First-principles data

Task: estimate the r²SCAN result for the neutral Al vacancy in Ti4AlGeC2 [P-6m2] (32-atom cell, from the pure elements).
Answer: formation energy E_f 3.15 eV

Q: What does r²SCAN give for the (100) surface plane of Zn5STe4 [Imm2] (4.2 Å film)?
A: The CBM depth below vacuum is 2.86 eV.